First-principles data

Within r2SCAN+SOC, Ta-site Nb (Nb_Ta) in Ta2Pd in Fmmm (1 of 18 replaced) is found to have a DOS within ~0.4 eV of E_F of 0.755 states/eV per atom.
Within r²SCAN, MgNi5As2 in C2/m is found to have a DOS within ~0.4 eV of E_F of 0.606 states/eV per atom.
Hf4Zr2CN5 in C2/m was studied in PBEsol, where its DOS within ~0.4 eV of E_F equals 0.290 states/eV per atom.
Within TM, Ni-site Ag (Ag_Ni) (next to 6 Au, 2 In and 3 Ni) in Ni2AuIn2 in P3m1 (1 of 12 replaced) is found to have a DOS within ~0.4 eV of E_F of 0.541 states/eV per atom.
Within r²SCAN, Ba4SrSn3O12 in Im-3m is found to have a DOS within ~0.4 eV of E_F of 0.775 states/eV per atom.
Within SG4, Yb2Au2Pb in P4/mbm is found to have a DOS within ~0.4 eV of E_F of 0.436 states/eV per atom.
Within vdW-DF3-opt2, Ta substituting for Zr in ZrIr2 in I41/amd (1 in 8) is found to have a DOS within ~0.4 eV of E_F of 0.567 states/eV per atom.
A neutral Ba vacancy defect (Vac_Ba) in BaPtIrGe2 in I-4m2 (25-atom simulation cell) was studied in MS1, where its DOS within ~0.4 eV of E_F equals 0.302 states/eV per atom.
Zr2TiMoC4 in R3m was studied in OFR2, where its DOS within ~0.4 eV of E_F equals 0.284 states/eV per atom.
In-site Pb (Pb_In) in cadmium indium selenide in I41/amd (1 of 8 replaced) was studied in PBEsol, where its DOS within ~0.4 eV of E_F equals 0.110 states/eV per atom.
Al-site Nb (Nb_Al) in B2 ruthenium aluminide in Pm-3m (1 of 16 replaced) was studied in AM05, where its DOS within ~0.4 eV of E_F equals 0.739 states/eV per atom.
A neutral Ca interstitial (Ca_i) in CaYPd6 in P-6m2 (24-atom simulation cell) was studied in PBEsol, where its DOS within ~0.4 eV of E_F equals 0.424 states/eV per atom.
Within r2SCAN+D3(BJ), Si-site Ga (Ga_Si) (site 2 of 4) in HfTi4Mo3Si8 in Pmm2 (1 of 16 replaced) is found to have a DOS within ~0.4 eV of E_F of 0.533 states/eV per atom.
Within HSEsol, CaAu3Zn3 in P63/m (remark: doubtful) is found to have a DOS within ~0.4 eV of E_F of 0.207 states/eV per atom.
Cl substituting for N in Mn6CN2 in P-31m (1 in 6) was studied in r²SCAN, where its DOS within ~0.4 eV of E_F equals 0.567 states/eV per atom, its spin polarisation near the Fermi level equals -17.91 %, its total magnetic moment per cell equals 52.5 μ_B and its largest local magnetic moment (spin contribution) equals 2.942 μ_B.
Within PBEsol, Zr3Co2Ag in P4/mmm (remark: doubtful: the cells may be in different spin or electronic states, so their differences needn't come from the stated change) is found to have a DOS within ~0.4 eV of E_F of 1.127 states/eV per atom.